Simulation summary

CsLiZrF6 (P-31c, #163) was studied in LDA, where its calculated Eg equals 6.94 eV.

GaAlSe3 (Cmc2_1, #36) was studied in LDA, where its calculated Eg^dir equals 1.641 eV.

LiTiRhPb (F-43m, #216) was studied in PBEsol, where its lowest zone-center optical phonon frequency (negative if imaginary) equals 165.0 cm^-1.

AgAlSiO4 (I-4, #82) was studied in SevenNet-0+D3(BJ) (machine-learned potential) (remark: without LO-TO splitting), where its top zone-centre optical mode equals 926 cm^-1.